First-principles data

* triclinic C10H6F6N2O2 [P-1], at 6 gigapascals: r2SCAN+D3(BJ) reciprocal of the direction-averaged inverse hole effective mass 2.314 m0
* hexagonal ScNi5 [P6/mmm]: vdW-DF-C09 theoretical band-gap energy 0.00 eV
* tetragonal Ba4ZnO5 [I4]: hybrid DFT (HSE06) theoretical min. direct gap 3.784 eV
* hexagonal Nb2SiC [P63/mmc]: PET-OMAD-S (machine-learned potential) lowest Γ-point phonon frequency excluding acoustic modes (imaginary reported as negative) 104.7 cm⁻¹
* monoclinic HfZr2Ni4As4 [Pm]: SevenNet-l3i5 (machine-learned potential) lowest Γ-point phonon frequency excluding acoustic modes (imaginary reported as negative) 68.72 cm⁻¹
* NbW7 [P4/mmm], at 8 GPa: OFR2 average volume per atom 15.6 Å³/atom
* Ti4MoPt3 [P4/mmm]: LAK (remark: doubtful: it includes the strain energy of another functional's geometry) E_form -0.76 eV per atom
* cubic CH4 [I-43m], at 1 gigapascals: vdW-DF (remark: without LO-TO splitting) ω_max(Γ) 3057 cm⁻¹
* monoclinic LuS2 [P21/c]: DFT (r2SCAN) E_form -1.89 eV per atom
* triclinic CuFeBr2I2 [P1], biaxially strained by +1% in the (001) plane: hybrid DFT (HSE06) distance from copper to the furthest atom in its first coordination sphere 2.610 Å, lattice strain perpendicular to the (001) planes -0.756 %
* CeCo3B2 [P6/mmm]: DFT (PBEsol) E_form -0.54 eV per atom
* tetragonal Cs2N3Br [P4/mbm]: hybrid DFT (HSE06) (remark: doubtful: it includes the strain energy of another functional's geometry) E_form -0.72 eV per atom